DFT results

the second intermediate in the aqueous cleavage of the V-O bond of VO(OH)2-OVO(OH)2 (a cluster model of V2O5) by HF, 3 further explicit waters, etchant at 1 mol/L, a path on which the metal first binds the new group; at this point: with the bond whole and a new group other than water on the metal by B3LYP-D4/C-PCM -> V-O distance (bond to the leaving group) 1.851 Å, V-F distance (new bond) 1.809 Å, angle between the new bond and the bond to the leaving group 108 degrees